DFT results

hexagonal barium gallium germanide BaGaGe [No. 194] / r2SCAN+rVV10 / formation energy -0.66 eV/atom
hexagonal yttrium actinium fluoride YAcF6 [No. 174] / DFT (r2SCAN) / formation energy -4.45 eV/atom
Pd6AuBi [Fm-3m] / r2SCAN+rVV10 / formation energy -0.20 eV/atom
CrB-type VB [No. 63] / DFT (PBE) / formation energy -0.86 eV/atom; vs measured: formation enthalpy = -138.49 kJ/mol, or -0.71768 eV/atom (298 K)
tetragonal dysprosium cobalt gallium silicide DyCoGa4Si [No. 123] / DFT (r2SCAN) / formation energy -0.37 eV/atom
tetragonal barium iron oxide Ba2FeO4 [No. 139] / r2SCAN+U / formation energy -2.43 eV/atom
TaNbC2 [I41/amd] / DFT (r2SCAN) / formation energy -0.67 eV/atom
trigonal cesium barium hydride Cs3BaH5 [No. 164] / DFT-LDA / formation energy -0.40 eV/atom
NaVTeO6 [P3] / r2SCAN+U / formation energy -1.77 eV/atom
LiRe2Al3 [P4/mmm] / r2SCAN+rVV10 / formation energy -0.07 eV/atom
cubic NaPt3 intermetallic [No. 221] / DFT (PBE) / formation energy -0.09 eV/atom
rhombohedral lanthanum gold oxide LaAu3O6 [No. 166] / r2SCAN+rVV10 / formation energy -1.03 eV/atom
TbMgNi2Sb2 [P-4m2] / DFT (r2SCAN) / formation energy -0.67 eV/atom
orthorhombic LuGa2 intermetallic [No. 74] / DFT (PBEsol) / formation energy -0.61 eV/atom
orthorhombic barium manganese iron oxide Ba2MnFeO6 [No. 38] / r2SCAN+U / formation energy -2.33 eV/atom
orthorhombic cesium lutetium oxide CsLuO2 [No. 33] / r2SCAN+rVV10 / formation energy -2.90 eV/atom